Calculated properties

At the LDA level, a (110) slab of cobalt aluminum silicide (Co₂AlSi) (space group Fm3̄m) (7.9 Å thick layer) (remark: doubtful: it includes the strain energy of another functional's geometry) shows a surface energy per unit area of 1.86 J/m2.
According to HSE06, Ti4NiGe3 (space group I4/mcm) (remark: doubtful: it includes the strain energy of another functional's geometry) has an enthalpy of formation of -0.67 eV per atom.
At the r²SCAN level, a (101) slab of intermetallic Au₄Cu (space group I4/mmm) (5.7 Å thick layer) shows an average nearest-neighbour interatomic distance of 2.612 Å, a film thickness (nucleus to nucleus) of 3.801 Å and a shortest nearest-neighbor distance of 2.512 Å.
At the PBEsol level, Hf substituting for Ti (15-fold site) in Ti5Sn3 (space group P63/mcm) (1 in 20) shows a density of states within about 0.4 eV of the Fermi energy of 0.905 states/eV per atom.